DFT results

* a shorted capacitor of tetragonal (P4mm) PbZr0.5Ti0.5O3 (001) between Co-ended CoAl(001) electrodes, 16 cation planes thick, ending in (Zr,Ti)O2 below and PbO above, ordered alloy, CsCl-type CoAl strained to fit the film, abrupt single-domain model, polarized away from the top interface: HSE06 band edges on the r2SCAN+rVV10 line-up (remark: this method missed its lab check; sensitive to spin; a band edge is near the Fermi level in r2SCAN+rVV10, so carriers may spill into the film) n-type Schottky barrier with polarisation pointing away from the interface 1.74 eV, conduction-band offset from the electrode Fermi level (P toward the interface) 0.41 eV, p-type Schottky barrier with polarisation pointing away from the interface 1.81 eV, Schottky barrier for holes ΦBp (P toward the contact) 3.14 eV
* zero-bias junction of w-Zn0.67Mg0.33O(0001) with Al-terminated CoAl(001) on both sides, 8 cation planes, zigzag-chain ordered alloy of the minority cation, CsCl-type CoAl clamped to the film's in-plane lattice parameter, single-domain film: spin-polarized r2SCAN+rVV10 on geometries relaxed without spin (remark: the same calculation in HSE06 missed its lab check; an interface reacted; sensitive to the k-mesh; carriers spilled into the film in r2SCAN+rVV10, so barriers and fields reflect a pinned band edge, not the interface) n-type Schottky barrier with polarisation pointing away from the interface -0.40 eV, conduction-band offset from the electrode Fermi level (P toward the interface) -0.58 eV, p-type Schottky barrier with polarisation pointing away from the interface 2.54 eV, Schottky barrier for holes ΦBp (P toward the contact) 2.73 eV
* a shorted capacitor of wurtzite Al0.67Sc0.33N (0001) between Mo(110) electrodes, 8 cation planes thick, ordered alloy with zigzag chains of the rarer cation, bcc Mo strained to fit the film, single domain, with 1/3 O added for each outermost cation at its top interface, polarized away from the top interface: r2SCAN+rVV10 (remark: the same calculation in HSE06 missed its lab check; an interface reacted) n-type Schottky barrier with polarisation pointing away from the interface 1.40 eV, conduction-band offset from the electrode Fermi level (P toward the interface) 1.41 eV, p-type Schottky barrier with polarisation pointing away from the interface 1.91 eV, Schottky barrier for holes ΦBp (P toward the contact) 1.91 eV
* short-circuited TiN(111)/Pca2_1-Hf0.5Zr0.5O2(001)/TiN(111) heterostructure with each electrode terminated by its Ti plane, 8 cation planes thick, ordered alloy, rock-salt TiN strained to fit the film, single domain, polarization counted from cubic fluorite, with Si in place of all the outermost cations at its top interface, polarized away from the top interface: spin-polarized r2SCAN+rVV10 on geometries relaxed without spin (remark: the same calculation in HSE06 missed its lab check; an interface reacted; the film became distorted at an interface) n-type Schottky barrier with polarisation pointing away from the interface 1.53 eV, conduction-band offset from the electrode Fermi level (P toward the interface) 0.33 eV, p-type Schottky barrier with polarisation pointing away from the interface 3.08 eV, Schottky barrier for holes ΦBp (P toward the contact) 4.28 eV
* parallel-plate capacitor of wurtzite-type AlN(0001) with both Pt(111) plates grounded, 8 cation planes thick, fcc Pt strained to fit the film, abrupt single-domain model, with 1/3 N removed for each outermost cation at its top interface, polarized toward the top interface: PBEsol on r2SCAN+rVV10 geometries (remark: the same calculation in HSE06 missed its lab check; an electrode reconstructed) n-type Schottky barrier with polarisation pointing away from the interface 2.92 eV, conduction-band offset from the electrode Fermi level (P toward the interface) 1.09 eV, p-type Schottky barrier with polarisation pointing away from the interface 1.24 eV, Schottky barrier for holes ΦBp (P toward the contact) 3.07 eV
* short-circuited Pt(111)/Hf0.5Zr0.5O2(111)/Pt(111) capacitor with the film in the ferroelectric Pca2_1 phase, 6 cation planes thick, ordered alloy, fcc Pt strained to fit the film, abrupt single-domain model, polarization counted from cubic fluorite, with 1/2 O added and 1/2 H added for each outermost cation at its top interface, polarized away from the top interface: HSE06 band edges on the r2SCAN+rVV10 line-up (remark: this method missed its lab check; an electrode reconstructed) n-type Schottky barrier with polarisation pointing away from the interface 3.35 eV, conduction-band offset from the electrode Fermi level (P toward the interface) 2.79 eV, p-type Schottky barrier with polarisation pointing away from the interface 2.39 eV, Schottky barrier for holes ΦBp (P toward the contact) 2.95 eV
* parallel-plate capacitor of wurtzite-type Al0.67Sc0.33N(0001) with both Pt(111) plates grounded, thickness 8 cation planes, zigzag-ordered alloy, fcc Pt electrode strained to the film, abrupt single-domain model, top-interface electrode layer adjacent to the film made entirely of W, polarization oriented away from the top interface: r2SCAN+rVV10 (remark: the same calculation in HSE06 missed its lab check) n-type Schottky barrier with polarisation pointing away from the interface 0.69 eV, conduction-band offset from the electrode Fermi level (P toward the interface) 2.28 eV, p-type Schottky barrier with polarisation pointing away from the interface 2.73 eV, Schottky barrier for holes ΦBp (P toward the contact) 1.14 eV
* shorted metal/ferroelectric/metal capacitor with P4mm BaTiO3 (001) on SrO-ended SrRuO3(001) (bottom) and under SrO-ended SrVO3(001) (top), 17 cation planes thick, ending in TiO2, cubic perovskite SrRuO3 and cubic perovskite SrVO3 strained to fit the film, abrupt single-domain model, polarized away from the top interface, reached by spontaneous reversal from the opposite polarity: PBEsol with a finer k-mesh on r2SCAN+rVV10 geometries (remark: the same calculation in HSE06 missed its lab check; sensitive to spin; a band edge is near the Fermi level in r2SCAN+rVV10, so carriers may spill into the film) n-type Schottky barrier with polarisation pointing away from the interface 0.43 eV, conduction-band offset from the electrode Fermi level (P toward the interface) 0.04 eV, p-type Schottky barrier with polarisation pointing away from the interface 1.39 eV, Schottky barrier for holes ΦBp (P toward the contact) 1.78 eV
* (001)-oriented polar orthorhombic Hf0.5Zr0.5O2 film (space group Pca2_1) between two short-circuited RuAl(110) electrodes, 10 cation planes in the ordered alloy film, lattice mismatch taken up by straining the CsCl-type RuAl, sharp-interface monodomain model, polarization relative to the cubic fluorite parent: TASK on r2SCAN+rVV10 geometries (remark: the same calculation in HSE06 missed its lab check) n-type Schottky barrier with polarisation pointing away from the interface 1.99 eV, conduction-band offset from the electrode Fermi level (P toward the interface) 2.04 eV, p-type Schottky barrier with polarisation pointing away from the interface 3.35 eV, Schottky barrier for holes ΦBp (P toward the contact) 3.30 eV
* zero-bias junction of w-Zn0.67Mg0.33O(0001) with V-terminated VN(111) on both sides, 8 cation layers thick, ordered alloy with zigzag minority-cation chains, rock-salt VN strained to match the film, single domain: spin-polarized r2SCAN+rVV10 on geometries relaxed without spin (remark: the same calculation in HSE06 missed its lab check; an electrode reconstructed; an interface reacted; carriers spilled into the film in r2SCAN+rVV10, so barriers and fields reflect a pinned band edge, not the interface) n-type Schottky barrier with polarisation pointing away from the interface -1.22 eV, conduction-band offset from the electrode Fermi level (P toward the interface) 0.54 eV, p-type Schottky barrier with polarisation pointing away from the interface 3.33 eV, Schottky barrier for holes ΦBp (P toward the contact) 1.57 eV
* shorted capacitor of polar (Pca21) ZrO2 (001) on Ti-ended TiN(111) and under Mo(110), 8 cation planes thick, rock-salt TiN and bcc Mo strained to fit the film, abrupt single-domain model, polarization counted from cubic fluorite, polarized away from the top interface: LDA on r2SCAN+rVV10 geometries (remark: the same calculation in HSE06 missed its lab check; a band edge is near the Fermi level in r2SCAN+rVV10, so carriers may spill into the film; electrons in the film probably pin an interface's barrier) n-type Schottky barrier with polarisation pointing away from the interface 1.09 eV, conduction-band offset from the electrode Fermi level (P toward the interface) 0.20 eV, p-type Schottky barrier with polarisation pointing away from the interface 2.74 eV, Schottky barrier for holes ΦBp (P toward the contact) 3.62 eV
* short-circuited SrRuO3/PbTiO3/SrRuO3 (001) capacitor with a tetragonal P4mm film and RuO2-terminated electrodes, 17-cation-plane film, PbO termination, cubic perovskite SrRuO3 electrodes coherently strained to the film, sharp single-domain model, top terminal cation plane fully La-substituted, polarization pointing down, away from the top interface: RPBE on r2SCAN+rVV10 geometries (remark: the same calculation in HSE06 missed its lab check; sensitive to spin; carriers spilled into the film in r2SCAN+rVV10, so barriers and fields reflect a pinned band edge, not the interface) n-type Schottky barrier with polarisation pointing away from the interface 0.58 eV, conduction-band offset from the electrode Fermi level (P toward the interface) -0.14 eV, p-type Schottky barrier with polarisation pointing away from the interface 1.17 eV, Schottky barrier for holes ΦBp (P toward the contact) 1.89 eV
* tetragonal (P4mm) PbTiO3(001) sandwiched between short-circuited Al(001) electrodes, 16 cation planes, lower termination TiO2, upper termination PbO, face-centered cubic Al epitaxially strained to the film, no intermixing, single domain, P away from the lower interface: HSE06 band edges on the r2SCAN+rVV10 line-up (remark: this method missed its lab check; carriers spilled into the film in r2SCAN+rVV10, so barriers and fields reflect a pinned band edge, not the interface) n-type Schottky barrier with polarisation pointing away from the interface 0.28 eV, conduction-band offset from the electrode Fermi level (P toward the interface) 0.81 eV, p-type Schottky barrier with polarisation pointing away from the interface 2.68 eV, Schottky barrier for holes ΦBp (P toward the contact) 2.15 eV
* short-circuited TiN(111)/Pca2_1-HfO2(001)/TiN(111) heterostructure with each electrode terminated by its Ti plane, 8 cation planes thick, rock-salt TiN strained to fit the film, abrupt single-domain model, polarization counted from cubic fluorite, with 1/2 O removed and 1/2 N added for each outermost cation at its top interface, polarized away from the top interface: r2SCAN+rVV10 (remark: the same calculation in HSE06 missed its lab check) n-type Schottky barrier with polarisation pointing away from the interface 1.54 eV, conduction-band offset from the electrode Fermi level (P toward the interface) 1.28 eV, p-type Schottky barrier with polarisation pointing away from the interface 3.42 eV, Schottky barrier for holes ΦBp (P toward the contact) 3.68 eV
* a shorted capacitor of polar (Pca21) Hf0.5Zr0.5O2 (111) between Ru(0001) electrodes, 6 cation planes thick, ordered alloy, hcp Ru strained to fit the film, abrupt single-domain model, polarization counted from cubic fluorite, with Sc in place of all the outermost cations and 1/2 O removed for each outermost cation at its top interface, polarized away from the top interface: LDA on r2SCAN+rVV10 geometries (remark: the same calculation in HSE06 missed its lab check) n-type Schottky barrier with polarisation pointing away from the interface 1.83 eV, conduction-band offset from the electrode Fermi level (P toward the interface) 1.64 eV, p-type Schottky barrier with polarisation pointing away from the interface 2.10 eV, Schottky barrier for holes ΦBp (P toward the contact) 2.29 eV
* zero-bias junction of w-ZnO(0001) with N-terminated TiN(111) on both sides, single-domain model, film thickness of 8 cation planes, TiN (rock salt) epitaxially strained to the film: PBEsol with a finer k-mesh on r2SCAN+rVV10 geometries (remark: the same calculation in HSE06 missed its lab check; an electrode reconstructed; an interface reacted; a band edge may be pinned at the Fermi level) n-type Schottky barrier with polarisation pointing away from the interface 0.36 eV, conduction-band offset from the electrode Fermi level (P toward the interface) 0.06 eV, p-type Schottky barrier with polarisation pointing away from the interface 0.35 eV, Schottky barrier for holes ΦBp (P toward the contact) 0.65 eV
* short-circuited VN(111)/Pca2_1-Hf0.5Zr0.5O2(001)/VN(111) heterostructure with each electrode terminated by its N plane, d = 8 cation planes, ordered cation sublattice, B1-phase VN strained to be commensurate with the film, one domain, abrupt junctions, P referred to the cubic fluorite parent phase: LDA on r2SCAN+rVV10 geometries (remark: the same calculation in HSE06 missed its lab check; an electrode reconstructed; sensitive to spin) conduction-band offset from the electrode Fermi level (P toward the interface) 2.91 eV, Schottky barrier for holes ΦBp (P toward the contact) 1.14 eV
* zero-bias junction of w-Ga0.67Sc0.33N(0001) with Ir-terminated IrAl(001) on both sides, film thickness: 8 cation planes, alloy order: zigzag minority-cation chains, electrodes: CsCl-type IrAl strained to the film, interfaces: abrupt, single domain: HSE06 band edges on the r2SCAN+rVV10 line-up (remark: this method missed its lab check) n-type Schottky barrier with polarisation pointing away from the interface 2.43 eV, conduction-band offset from the electrode Fermi level (P toward the interface) 2.24 eV, p-type Schottky barrier with polarisation pointing away from the interface 1.88 eV, Schottky barrier for holes ΦBp (P toward the contact) 2.08 eV
* short-circuited WN(0001)/Pca2_1-ZrO2(001)/WN(0001) heterostructure with each electrode terminated by its N plane, monodomain ferroelectric 8 cation layers thick, NiAs-phase WN strained to be commensurate with it, sharp interfaces, zero of polarization at cubic fluorite: r2SCAN+rVV10 (remark: the same calculation in HSE06 missed its lab check; the electrode is strained by up to 6.8%; an electrode reconstructed) n-type Schottky barrier with polarisation pointing away from the interface 1.17 eV, Schottky barrier for holes ΦBp (P toward the contact) 1.18 eV
* a shorted capacitor of polar (Pca21) Hf0.5Zr0.5O2 (001) between W(110) electrodes, 8 cation planes thick, ordered alloy, bcc W strained to fit the film, abrupt single-domain model, polarization counted from cubic fluorite, with Mg in place of all the outermost cations and 1 O removed for each outermost cation at its top interface, polarized away from the top interface: r2SCAN+rVV10 (remark: the same calculation in HSE06 missed its lab check; the film became distorted at an interface) n-type Schottky barrier with polarisation pointing away from the interface 2.69 eV, conduction-band offset from the electrode Fermi level (P toward the interface) 1.95 eV, p-type Schottky barrier with polarisation pointing away from the interface 1.94 eV, Schottky barrier for holes ΦBp (P toward the contact) 2.69 eV
* shorted capacitor of polar (Pca21) Hf0.5Zr0.5O2 (001) on Ti-ended TiN(111) and under RuAl(110), 8 cation planes thick, ordered alloy, rock-salt TiN and CsCl-type RuAl strained to fit the film, abrupt single-domain model, polarization counted from cubic fluorite, polarized toward the top interface: TASK on r2SCAN+rVV10 geometries (remark: the same calculation in HSE06 missed its lab check) n-type Schottky barrier with polarisation pointing away from the interface 1.28 eV, conduction-band offset from the electrode Fermi level (P toward the interface) 2.20 eV, p-type Schottky barrier with polarisation pointing away from the interface 4.08 eV, Schottky barrier for holes ΦBp (P toward the contact) 3.17 eV
* shorted capacitor of wurtzite Al0.67Sc0.33N (0001) on Al(111) and under Ru(0001), 8 cation planes thick, ordered alloy with zigzag chains of the rarer cation, fcc Al and hcp Ru strained to fit the film, abrupt single-domain model, polarized toward the top interface: PBEsol with a finer k-mesh on r2SCAN+rVV10 geometries (remark: the same calculation in HSE06 missed its lab check; an electrode reconstructed) n-type Schottky barrier with polarisation pointing away from the interface 0.87 eV, conduction-band offset from the electrode Fermi level (P toward the interface) 1.53 eV, p-type Schottky barrier with polarisation pointing away from the interface 2.09 eV, Schottky barrier for holes ΦBp (P toward the contact) 1.42 eV
* a shorted capacitor of tetragonal (P4mm) PbTiO3 (001) between NbO2-ended SrNbO3(001) electrodes, 17 cation planes thick, ending in PbO, cubic perovskite SrNbO3 strained to fit the film, started as one domain, polarity named as it started: TASK on r2SCAN+rVV10 geometries (remark: the same calculation in HSE06 missed its lab check; the film split into two opposed domains, so its polarization and field are only means; the relaxation didn't fully converge; sensitive to the k-mesh; sensitive to spin; carriers spilled into the film in r2SCAN+rVV10, so barriers and fields reflect a pinned band edge, not the interface; rough, as the potential in the film isn't linear) n-type Schottky barrier with polarisation pointing away from the interface -0.47 eV, conduction-band offset from the electrode Fermi level (P toward the interface) -0.70 eV, p-type Schottky barrier with polarisation pointing away from the interface 2.84 eV, Schottky barrier for holes ΦBp (P toward the contact) 3.08 eV